## rock-salt MgS (Fm-3m)
HSE06+BSE results
refractive index n at 589 nm with electron-hole interaction: 2.568
measured: refractive index = 2.271 (B1, at 589 nm)

## Hf2Pt2Se7Te (P3m1), under an applied pressure of 8 GPa
r2SCAN+rVV10 results
lattice parameter a: 3.699 Å
lattice constant c: 21.15 Å
ρ: 9.461 g/cm³
nearest-neighbor distance averaged over all atoms: 2.573 Å
minimum first-shell coordination distance d_min of Se: 2.482 Å
maximum first-shell bond length around selenium: 2.645 Å

## SrCa5Ge2O2 (I4/mmm)
MACE-MPA-0 (machine-learned potential) results
elastic Debye temperature θD: 428.7 K

## HfZrS4 (P2/m), biaxial ε∥ = -2.4%, (001) plane
rev-vdW-DF2 results
elastic strain energy: 8.107 meV atom⁻¹
half-trace of the in-plane stress tensor (compression negative): -2.517 GPa